{"formula": "N vacancy with added Cl near the SiO2/Si3N4 interface", "case": "1.1 Å into the a-SiO2 from interface 1", "xc": "HSE06", "remark": "one site in one model; the defect moves or rebonds away from this site; its rebonding leaves an atom further out short of a bond; not checked against measurements", "binding energy of Cl relative to a free Cl atom (positive if bound), charge state 0 before and after binding [eV]": 0.85, "energy required to remove the Cl atom to a free atom, with the Fermi level at the VBM of amorphous Si3N4 [eV]": 2.96, "binding energy with respect to atomic Cl (positive = exothermic binding) at EF = EV + Eg/2 of amorphous Si3N4 [eV]": 0.85, "Eb(Cl) at EF = EC of a-Si3N4 (vs. free Cl atom, Eb > 0 means bound) [eV]": -0.63}
{"formula": "oxygen-vacancy–chlorine complex near the interface of an amorphous HfO2 film on amorphous SiO2", "case": "5.5 Å into the a-HfO2 from interface 1", "xc": "HSE06", "remark": "one site in one model; a lower structure may be missing; includes a wider rearrangement of the stack; not checked against measurements", "energy required to remove the Cl atom to a free atom, with the Fermi level at the VBM of amorphous HfO2 [eV]": 1.96}